| compound | case | method | remark | initial-state chemical shift of the In 1s binding energy from its mean in the defect-free film [eV] | In 1s binding energy shift in the initial-state approximation, relative to the same atom without the defect [eV] |
|---|---|---|---|---|---|
| non-crystalline In-Ga oxide of metal composition In:Ga = 2:1 | In atom (bonded to 6 O; 3.74 Å from the defect) at an O vacancy (charge +2; the missing O was bonded to 4 In; nearest metals In at 2.1 Å, In at 2.2 Å, In at 2.4 Å, In at 2.7 Å and In at 3.2 Å) | r2SCAN | not checked against measurements; a learned potential made the glass; without the cell's charged background, about 0.2 eV higher per unit of positive charge; with the core hole its sign may differ | -0.02 | 0.06 |